Simulation summary

crystal; space group; theory; remark; enthalpy of formation [eV per atom]
BaLaZn2Ge2; P-6m2; RPBE; doubtful: it includes the strain energy of another functional's geometry; -0.58
In2SbAlAs4; P3m1; DFT-PBEsol; -; -0.05
AgGaSSe; Cc; DFT (LDA); -; -0.48
Fe2CoNi; P-6m2; DFT-r2SCAN; doubtful: it includes the strain energy of another functional's geometry; 0.10